Task: estimate the optB86b-vdW on r2SCAN geometries result for Co solute in Ni2Si in Pnma (element-rich limits at μi = μi(pure element) or where a vacancy formation energy reaches zero, other compounds neglected) (remark: not checked against measurements).
Answer: Q_int (equilibrium, Ni-rich, from the most stable site) 3.49 eV and Q_int (equilibrium, Si-rich, from the most stable site) 4.29 eV

Q: What does RPBE on r2SCAN geometries give for Ir solute in TiSi2 in Fddd (element-rich limits at μi = μi(pure element) or where a vacancy formation energy reaches zero, other compounds neglected) (remark: not checked against measurements)?
A: The Q_int (equilibrium, Ti-rich, from the most stable site) is 2.68 eV and the Q_int (equilibrium, Si-rich, from the most stable site) is 3.62 eV.